Calculated properties

We ran HSE06 on t-tellurium (remark: doubtful: it includes the strain energy of another functional's geometry) and found that its energy relative to the P3221 structure is 0.01 meV/atom.